Computed values

Cl loss from SiCl$_{2}$I* to give SiClI* and Cl* on Si-terminated C49-TiSi$_{2}$(021) (a axis shortest, b axis longest) was studied in harmonic transition-state theory on RPBE//rev-vdW-DF2 (remark: the surface itself rearranges; a bond is so stretched that an adsorbate may be little more than its pieces; further bonds break past the saddle), where its log10 k$_{fwd}$ (s⁻¹) at 200 °C equals 11.8, its log10 k$_{fwd}$ (s⁻¹) at 300 °C equals 12.0 and its log10 k$_{fwd}$ (s⁻¹) at 400 °C equals 12.1.
Within dielectric-dependent r²SCAN hybrid on r²SCAN geometries, H_i at the Sb-terminated core of the 30° Shockley partial in cubic AlSb (space group F$\bar{4}$3m) (Burgers vector 1/6⟨112⟩, line along ⟨110⟩, glide plane (111), core structure: glide set, with its core atoms paired along the line, one defect per 17.5 Å of line) (remark: the same calculation in r2SCAN missed its lab check in Si; the core shifts or is rebuilt, so it depends on the defects' spacing; includes the potential of a charged line, which depends on the cell) is found to have a defect–dislocation binding energy for q = -1, positive for attraction of 0.96 eV.
Within transition-state theory on RPBE with r²SCAN+rVV10's prefactor, a single Pt atom adsorbed on the Au(111) surface at a biaxial tensile strain of 1.5% (remark: not checked against measurements; only a scale, as the barrier is under 3 kT) is found to have a site-to-site jump frequency per path along the easiest direction at 400 °C of 1.3e+11 s⁻¹.
Within HSE06 ΔSCF on r²SCAN+rVV10 geometries, a Cl atom (in AlCl2; bonded to Al) of reacted AlCl3 (split into AlCl2 (on Ga and N) and Cl (on Ga)) on pristine GaN(10$\bar{1}$0) (adsorbed at a surface density of 1.01 × 10¹⁴ per cm²) (remark: not checked against measurements; other products may be lower) is found to have a ΔBE(Cl 2p3/2) vs. Cl bonded to Al in AlCl$_{3}$(g) of -2.05 eV.
Within HSE06 on r²SCAN geometries, an O atom (bonded to 3 Ga and 1 Zn; 3.47 Å from the defect) at an O vacancy (charge 0; the missing O was bonded to 1 In, 1 Ga and 2 Zn; nearest metals Zn at 1.7 Å, In at 1.7 Å, Zn at 1.8 Å, Ga at 2.4 Å and Ga at 3.6 Å) in amorphous In-Ga-Zn oxide (In:Ga:Zn = 1:4:1) (remark: such values missed their lab check; a learned potential made the glass) is found to have a NQCC C_Q for ¹⁷O of -3.13 MHz.
A W atom (in F5W; bonded to 5 F, and to O of the surface) of the adsorbed product of the step O-H* + WF6 → O-WF5* + HF on hydroxylated bixbyite In$_{2}$O$_{3}$(111) surface with 3.4 bridging OH groups per nm² (adsorbed at a surface density of 0.56 × 10¹⁴ per cm²) was studied in HSE06 ΔSCF on r²SCAN+rVV10 geometries (remark: not checked against measurements; the product may have lower forms; less sure, as electrons probably drifted into a level that the hole pulls down; less sure for a transition metal in a compound), where its E$_{B}$(W 4f7/2) − E$_{B}$(W 4f7/2 of W bonded to 6 F in gas-phase WF$_{6}$) equals -4.50 eV.
Within a mean-field microkinetic model on r²SCAN+rVV10//rev-vdW-DF2 (worse than guessing on published processes), a Pt(111) substrate under thermal ALD cycles of CpPtMe3 followed by NH$_{3}$ (doses: 10 Pa for 2 s then 100 Pa for 10 s, with 5 s purges) (remark: this model missed its lab check; the precursor already loosens a ligand as it lands; the model has no sink for the precursor's carbon, so any that stays limits growth) is found to have a lower limit of the ALD temperature window (scanned from 50 to 400 °C) of 375 °C.
A C atom (in C4H12NSi; bonded to 2 H, N and C; one of 2 alike) of the adsorbed product of the step SiH2(NEt2)2 → SiH2(NEt2)* + NEt2* on pristine TiN(100) (adsorbed at a surface density of 0.86 × 10¹⁴ per cm²) was studied in RPBE ΔSCF on r²SCAN+rVV10 geometries (remark: its lab check passed, but had no case like this; the program warned about the relaxation's electronic state; the product may have lower forms; the hole is probably overscreened in this small cell), where its E$_{B}$(C 1s) (E$_{F}$ = 0, calibrated to one experimental line) equals 287.01 eV.